Hg$_2$Zn$_3$Se$_4$Te (010) in Imm2, no. 44, d$_{slab}$ = 4.2 Å
functional: PBEsol
calculated bandgap: 1.0 eV

MnFeCoNi in I-4m2, (100) surface, 6.9 Å film
functional: TASK
DOS within ~0.2 eV of E$_F$: 0.864 states/eV per atom
spin polarization around the Fermi energy: -70.05 %
maximum atom-resolved spin moment: 4.083 μ_B

Pd$_7$AlGe$_2$ in I4/mmm, no. 139
functional: r2SCAN+D3(BJ)
DOS within ~0.4 eV of E$_F$: 0.284 states/eV per atom

epsilon-Fe$_5$Al$_8$
functional: HSE06
DOS within ~0.4 eV of E$_F$: 0.294 states/eV per atom
spin polarization around the Fermi energy: -6.57 %
maximum atom-resolved spin moment: 2.863 μ_B

SnAs, (100) film, about 8 Å thick, with Ga for the outermost Sn
functional: HSE06
remark: doubtful
DOS within ~0.2 eV of E$_F$: 0.274 states/eV per atom

Mg$_2$HfTiN$_4$ in P2/m, no. 10
functional: MACE-MPA-0 (machine-learned potential)
average volume per atom: 11 Å³ per atom

BaMg4In8 in C2/m, neutral Mg interstitial, 26-atom cell, from the pure elements
functional: MS1
remark: doubtful: it includes the strain energy of another functional's geometry
formation energy E$_f$: 0.7 eV

LaZrCo$_{10}$ in Pmmm, no. 47, $\mathrm{V_{Co}}$ (q = 0) (site 1 of 5), supercell size: 24 atoms, reference: pure elements
functional: r2SCAN
remark: doubtful: it includes the strain energy of another functional's geometry
formation energy E$_f$: 1.4 eV

Cu$_2$SnTe$_3$ in Cm, no. 8, $\mathrm{Au_{Cu}}$, sublattice concentration 1/10
functional: PET-OMAD-S (machine-learned potential)
substitution energy: 0.2 eV

NbMo$_2$S$_5$Se in Cm, no. 8, free-standing 2D crystal, layer number N = 1
functional: LDA
DOS within ~0.2 eV of E$_F$: 0.340 states/eV per atom

Fe$_6$Co$_4$PdNi in P4mm, no. 99
functional: PBEsol
unit-cell edge length a: 2.724 Å
cell parameter along the c axis: 18.39 Å

La2Ti3MnB4 in C222
functional: r2SCAN
remark: doubtful: it includes the strain energy of another functional's geometry
formation enthalpy: -0.1 eV atom⁻¹

LaRuSbO6 in P312, Fe substituting for Ru, 1 in 6
functional: r2SCAN
substitution energy: -1.6 eV

VSe5 in Cmcm, sheet, 1 layer
functional: r2SCAN+D3(BJ)
spin polarization around the Fermi energy: 36.00 %
maximum atom-resolved spin moment: 1.289 μ_B

V3B2 in P4/mbm
functional: LDA
DOS within ~0.4 eV of E$_F$: 0.409 states/eV per atom

Cd$_2$SnSiP$_4$ (100) in I$\bar{4}$, no. 82, d$_{slab}$ = 5.8 Å
functional: r2SCAN
IP: 5.0 eV

Cr$_8$Rh in I4/mmm, no. 139
functional: PET-OMat-S (machine-learned potential)
remark: without LO-TO splitting
highest Γ-point phonon frequency: 332 cm-1

Hf2Nb2C3 in P-1, neutral C vacancy (next to 3 Hf and 3 Nb), 35-atom cell, from the pure elements
functional: HSE06
remark: doubtful: it includes the strain energy of another functional's geometry
formation energy E$_f$: 2.7 eV

Co$_3$Ni$_2$ in R$\bar{3}$m, no. 166
functional: PBEsol
DOS within ~0.2 eV of E$_F$: 1.121 states/eV per atom
spin polarization around the Fermi energy: -72.06 %
maximum atom-resolved spin moment: 1.669 μ_B

Zn7S5SeTe in R3m, neutral Zn vacancy (site 1 of 7), 42-atom cell, from the pure elements
functional: r2SCAN
formation energy E$_f$: 3.6 eV

Zr$_3$RhN (110) in Cmcm, no. 63, d$_{slab}$ = 9.4 Å
functional: MGGAC
workfunction: 3.4 eV

rhombohedral BaTiO$_3$
functional: mBJ
remark: doubtful
m$_h$* (harmonic average over directions): 2.034 m0

SrIrGe$_3$ (100) in I4mm, no. 107, d$_{slab}$ = 13.3 Å
functional: LDA
DOS within ~0.2 eV of E$_F$: 0.450 states/eV per atom

WSi$_7$C$_8$ in Pm, no. 6
functional: HSE06
DOS within ~0.4 eV of E$_F$: 0.070 states/eV per atom